MnRhP (manganese rhodium phosphide) [Pnma], (001) facet, film thickness 7.0 Å; r²SCAN; theoretical band gap 0.00 eV